## SrNbO3 (space group P4/mbm)
AM05 results
electronic DOS in a window of about ±0.2 eV centered on the Fermi energy: 0.245 states/eV per atom

## Sm2ZnIn (space group P4/mmm)
hybrid DFT (HSE06) results
remark: doubtful: the cells may be in different spin or electronic states, so their differences needn't come from the stated change
net magnetic moment μ: 3.1 μB/atom

## Mo4SiGe (space group I422)
HISS results
electronic DOS in a window of about ±0.4 eV centered on the Fermi energy: 0.565 states/eV per atom
maximum zone-centre vibrational frequency of the computational cell: 445.2 cm-1

## GeSi3C4 (space group P-4m2, tetragonal), -3% uniaxial strain parallel to [001]
DFT (r2SCAN) results
lattice constant a: 3.143 angstrom
c: 8.548 angstrom
density ρ: 4.029 g cm⁻³
average nearest-neighbor distance: 1.891 angstrom
shortest Ge–X distance (X in the first shell): 1.948 angstrom
longest Ge–X distance (X = first-shell neighbor): 1.948 angstrom

## YSc2InN4 (space group P4mm, tetragonal)
PET-OMAD-S+D3(BJ) (machine-learned potential) results
B_0: 192 GPa

## V4GaGeC2 (space group P-6m2, hexagonal)
DFT-PBEsol results
B_0: 196 GPa

## cubic AlAs, P = 3 GPa
PBE0@PBE results
theoretical VBM–CBM gap: 2.7 eV
experiment: AlAs (zincblende, F-43m) at ambient pressure: band gap 2.13 eV (300 K)

## LiNa2BiBr6 (space group R3, rhombohedral)
PET-MAD-S 1.6 (machine-learned potential) results
VRH shear modulus G: 6.74 GPa
E_Hill: 17.07 GPa
elastic stiffness c11: 27.40 GPa
elastic stiffness c12: 10.18 GPa
elastic stiffness c13: 5.70 GPa
elastic stiffness c33: 16.34 GPa

## Zr2TaRh (space group P4/mmm), on the lattice of Ti2TaRh
MS1 results
electronic DOS in a window of about ±0.2 eV centered on the Fermi energy: 0.751 states/eV per atom
mean Fermi speed: 4.719 10⁵ m/s

## NaCrTiS4 (space group Cm, monoclinic), P = 2.5 GPa
DFT (r2SCAN) results
atomic volume: 19 Å^3/atom

## LaAgZn2 (space group R3m, rhombohedral)
DFT (r2SCAN) results
remark: doubtful: two programs disagree under PBEsol
c: 15.40 angstrom

## Ca2Ge4As3P (space group Pm, monoclinic)
rVV10 results
VRH shear modulus G: 32.03 GPa
E_Hill: 77.62 GPa
maximum zone-centre vibrational frequency of the computational cell: 261.6 cm-1
mixing energy relative to CaGe2P2 and CaGe2As2 in the R-3m structure: 3.134 meV atom⁻¹
VRH Poisson's ratio: 0.212